Within r²SCAN+rVV10, the reaction O-[C4H12NSi]* + HfCp(OMe)3 → O-Hf(C5H5)(OMe)2* + [C4H12NSi]OMe (HfCp(OMe)3 = (cyclopentadienyl)trimethoxohafnium) at a full inhibitor layer of bis(dimethylamino)dimethylsilane (bound by SiMe2(NMe2)2 + H* → SiC4H12N* + C2H7N; 2.1 per nm²), less one molecule per cell, on amorphous SiO2 with 4.1 OH/nm² (1.45 nm² cell) (remark: not checked against measurements; from a constrained structure, not a true saddle; one patch of a glass that a learned potential made; the reference layer relaxed to a lower form; the slab has a lower form) is found to have a saddle-point energy relative to the isolated reactants of 0.59 eV and a reaction barrier from the adsorbed state of 1.48 eV.

Within optB88-vdW//r²SCAN+rVV10, the reaction HfCp(NMe2)3 → C11H22HfN3* + H* (by C-H scission; HfCp(NMe2)3 = (cyclopentadienyl)tris(dimethylamido)hafnium) at a full inhibitor layer of butanoic acid (bound by nPrCOOH → C4H7O2* + ½ H2; 6.3 per nm²), less one molecule per cell, on bare Ru(0001) (1.57 nm² cell) (remark: not checked against measurements; from a constrained structure, not a true saddle) is found to have a saddle-point energy relative to the isolated reactants of 4.69 eV, a reaction barrier from the adsorbed state of 5.52 eV and a ΔE_TS, inhibited minus uninhibited surface, each at its best site of 6.86 eV.

Within HSE06-D3(BJ)//r²SCAN+rVV10, the reaction [C2HN3]H* + RuO4 → [C2HN3]ORuO2(OH)* at a full inhibitor layer of 1,2,4-triazole (bound by triazole + NH2* → C2H2N3* + NH3; 3.4 per nm²) on amorphous Si3N4 with surface densities of 4.3 NH2 and 4.3 NH per nm² (1.16 nm² cell) (remark: not checked against measurements; its edge-sharing tetrahedra may be unusually reactive; one patch of a glass that a learned potential made; the slab has a lower form) is found to have a saddle-point energy relative to the isolated reactants of 0.61 eV, a reaction barrier from the adsorbed state of 1.25 eV and a final-state energy with products adsorbed, relative to reactants at infinite separation of -2.45 eV.

Within r²SCAN+rVV10, the reaction [Cl]* + Hf(NMe2)4 → NMe2* + [Cl]Hf(NMe2)3 (Hf(NMe2)4 = tetrakis(dimethylamido)hafnium) at a full inhibitor layer of trichloro(propyl)silane (bound by Si(nPr)Cl3 → SiC3H7* + 3 Cl*; 1.3 per nm²) on clean tungsten (110) surface (1.48 nm² cell) (remark: not checked against measurements; from a constrained structure, not a true saddle) is found to have a saddle-point energy relative to the isolated reactants of -0.91 eV and a reaction barrier from the adsorbed state of 0.65 eV.